Computed values

## aqueous oxidation of the Si-Si bond of SiF3-SiH2PH2 (a cluster model of phosphorus-doped silicon) by peracetic acid, 3 more waters included explicitly, 1 mol dm⁻³ etchant, oxidation proceeds stepwise
LC-ωPBE-D3(BJ)/SMD//B3LYP-D4 results
remark: this method missed its lab check; the change with temperature is unreliable
log10 of the Eyring rate per bond in s⁻¹ (80 °C, 1 mol/L of etchant): 1.3

## CoCp2 adsorbed on Si(110), with one H on each top Si atom, associative (non-dissociative) adsorption at 0.80 nm⁻²
ωB97M-V//r2SCAN+rVV10 results
remark: not checked against measurements
adsorption energy (negative if bound): -0.46 eV

## 2H-MoSe2 [P63/mmc], Ba on Mo's site
DD-RSH-CAM results
remark: this charge state isn't settled
distance from the Ba atom to its nearest neighbour, Se (charge -3): 2.88 Å
displacement of the Ba atom from the lattice site (charge -3): 0.04 Å

## hydroxyl-covered (0001) face of alpha-Al2O3 bearing 15.3 bridged OH groups per square nanometre, O atom (in C4H10AlO3; bonded to O and C; accepting an H bond from O) of the adsorbed product of the step O-AlEt2* + O3 → O-AlEt(CH2CH2-OOOH)* (earlier: AlEt3 monomer binds at O-H and loses Et as C2H6), 0.73 nm⁻² coverage
HSE06 ΔSCF on r2SCAN+rVV10 geometries results
remark: its lab check passed, but had no case like this; the product may have lower forms; less sure, as electrons probably drifted into a level that the hole pulls down
core-level O 1s binding energy (from the vacuum level of the adsorbate-free surface, calibrated to one measured line): 538.09 eV
core-level O 1s binding-energy shift (relative to the substrate's own line): 3.94 eV